[HSE06 ΔSCF on r2SCAN+rVV10 geometries] α-cristobalite SiO₂(101) with 4.9 Q³ silanols/nm², Hf atom (in Cl3GaHHfO2; bonded to O and 3 Cl, and to O of the surface) of the adsorbed product of the step Ga-O-H* + HfCl4 → Ga-O-HfCl3* + HCl (earlier: GaMe3 binds at O-H and loses Me as CH4, then H2O replaces the grafted group's Me with OH, releasing CH4 (twice)), at a coverage of 0.61/nm² (remark: its lab check passed, but had no case like this; its calibration, in a metal, may not carry over; the product may have lower forms; less sure for a transition metal in a compound): Hf 4f7/2 XPS binding energy referred to the vacuum level of the surface before adsorption and calibrated to a single measured peak = 22.64 eV
[HSE06 ΔSCF on r2SCAN+rVV10 geometries] hydroxylated m-HfO₂(1̄11) with terminal and bridging OH coverages of 2.3 and 2.3 nm⁻², surface Hf atom (bonded to 7 O and H; 2.0 Å below the adsorbate-free surface's top heavy atom) beside intact adsorbed trisilylamine, at a coverage of 0.76/nm² (remark: its lab check passed, but had no case like this; its calibration, in a metal, may not carry over; less sure for a transition metal in a compound): Hf 4f7/2 XPS binding energy referred to the vacuum level of the surface before adsorption and calibrated to a single measured peak = 21.50 eV